1. Ba$_{5}$Sc$_{6}$O$_{14}$ (space group Cmc2$_{1}$): r²SCAN energy offset between the first and second valence bands 0.00 eV
2. K$_{3}$VO$_{2}$S$_{2}$ (space group P2$_{1}$/c): r²SCAN energy offset between the first and second valence bands 0.00 eV
3. Cs$_{2}$HgTe$_{2}$ (space group I4/mmm): r2SCAN+rVV10 energy offset between the first and second valence bands 0.00 eV
4. Na$_{2}$TbHoS$_{4}$ (space group P2/m): r²SCAN energy offset between the first and second valence bands 0.00 eV
5. KPtPaS$_{3}$ (space group Cmcm): r²SCAN energy offset between the first and second valence bands 0.00 eV
6. NaTlCa$_{2}$F$_{8}$ (space group Pmmm): r²SCAN energy offset between the first and second valence bands 0.37 eV
7. Cs$_{6}$PbF$_{8}$ (space group R$\bar{3}$): r²SCAN energy offset between the first and second valence bands 0.85 eV
8. RbSrCdBr5 (space group C2/c): r2SCAN+rVV10 energy offset between the first and second valence bands 0.02 eV
9. Ba$_{3}$SrCa$_{2}$Te$_{6}$ (space group C2/m): r2SCAN+rVV10 energy offset between the first and second valence bands 0.00 eV
10. CsRb$_{2}$CdH$_{5}$ (space group I4/mcm): r²SCAN energy offset between the first and second valence bands 0.88 eV
11. Na2Au2SeS (space group Amm2): r²SCAN energy offset between the first and second valence bands 1.51 eV
12. Sr4V2O4(Se2O5)(SeO3)4 (space group Fdd2): r²SCAN energy offset between the first and second valence bands 0.00 eV